(2×2)-O/Ru(0001) (0.25 ML, hcp hollow), S atom (bonded to O and 2 Cl) of intact adsorbed SOCl2, θ = 0.99 nm⁻² | r²SCAN on r²SCAN+rVV10 geometries (remark: at best metastable, as a reacted form is lower) | atoms-in-molecules (AIM) charge on S in the ground state: 1.56 e | S Bader charge (core-hole state, incl. hole charge): 1.05 e | number of electrons gained by the adsorbate on core-hole formation from Bader analysis, which overestimates the charge transfer: 1.05
α-cristobalite SiO2(101) with a single-silanol density of 4.9 nm⁻², band of the Si-O stretch of OH bonded to Si (mixed with the bend of OH bonded to Si; motion of the slab's own bonds; the lower in wavenumber of 2 such; one mode per cell) at the reacting site after the step O-H* + Hf(MeCp)2Me(OMe) → O-Hf(MeCp)Me(OMe)* + MeCpH, slab model with a cell area of 1.6 nm² | r²SCAN+rVV10 (remark: not checked against measurements; the product may have lower forms) | IR band intensity per simulation cell (electric field along the surface normal): 86 km/mol
CH3C(CH2)C(CH3)CH3/RuAl(110) with mixed Al/Ru termination | rev-vdW-DF2 (remark: this method missed its lab check) | energy of formation from CH4(g) and H2(g): 3.38 eV
amorphous 3:1:2 indium-gallium-zinc oxide, O atom (bonded to 4 In; to 4 In and 1 Zn without the defect; 3.78 Å from the defect) at an O vacancy holding two H (charge +2; as one H on metal and a hydroxyl; the missing O was bonded to 1 In and 2 Zn; nearest metals Zn at 1.9 Å, Zn at 2.0 Å, In at 2.1 Å, In at 3.3 Å and Ga at 3.4 Å) | HSE06 on r²SCAN geometries (remark: such values missed their lab check; a learned potential made the glass) | ¹⁷O quadrupole coupling constant (C_Q): -2.48 MHz
wurtzite AlN with Ga on 4.17% of the cation sites and Gd on 4.17% of the cation sites, stress-free, one quasi-random Al44Ga2Gd2N48 cell | PBEsol (remark: the same calculation in r2SCAN+rVV10 missed its lab check) | kt²: 7.5 %
bixbyite In2O3 (Ia-3), Sn on In's site next to Zn on In's site, charge +1, spin 1/2, on the In site with 6 O at a mean 2.19 Å and the In site with 6 O at a mean 2.19 Å, about C1 symmetry, nucleus: In with 6 O at 2.15 to 2.27 Å, 2.27 Å from the atom with the most spin | PBEsol on HSE06 geometries (remark: a lower, rearranged state exists; the isotropic part lacks core polarization) | isotropic part of the ¹¹⁵In hyperfine interaction: -61.2 MHz | axial hyperfine parameter b for indium-115 (with A∥ = a + 2b): -1.57 MHz
GaAs(110) with Ga–OH and As–H termination, one ligand per top-layer atom, etch step *Ga + *AsH + HF(g) + NH3(g) → *Ga-F + *AsH-H + NH3(g) (HF splitting its H-F bond over Ga and AsH, with NH3 as the proton's relay), in-plane supercell area: 1.35 nm2 | transition-state theory on rev-vdW-DF2//r²SCAN+rVV10 (remark: not checked against measurements; the products lie above the transition state; the surface is metastable, as it has a lower form) | common logarithm of the elementary-step rate constant in s⁻¹ at 25 °C, referenced to an intermediate: -14.6 | common logarithm of the elementary-step rate constant in s⁻¹ at 250 °C, referenced to an intermediate: -1.9 | common logarithm of the elementary-step rate constant in s⁻¹ at 600 °C, referenced to an intermediate: 5.0
the reaction Zr(MeCp)2* → Zr(MeCp)* + (MeCp)* on Al-terminated D023-ZrAl3(110) | harmonic transition-state theory on optB88-vdW//rev-vdW-DF2 (remark: the same calculation in rev-vdW-DF2 missed its lab check on barriers) | log10 of the forward rate coefficient in s⁻¹ at 200 °C: 5.2 | log10 of the forward rate coefficient in s⁻¹ at 300 °C: 6.5 | log10 of the forward rate coefficient in s⁻¹ at 400 °C: 7.5 | log10 of the reverse rate constant in s⁻¹ at 300 °C, per site at unit coverages: 1.8